* HfO2 in Pca21, Sr on Hf's site, charge -1, spin 1/2, about C1 symmetry, nucleus: Hf with 7 O at 2.04 to 2.25 Å, 3.11 Å from the atom with the most spin: PBEsol on HSE06 geometries (remark: this charge is never the stable one; the electron may be partly the host's own; the isotropic part lacks core polarization) Hf-177 isotropic HFCC -6.06 MHz, ¹⁷⁷Hf dipolar HFC A_dip (A∥ = A_iso + 2A_dip) -0.24 MHz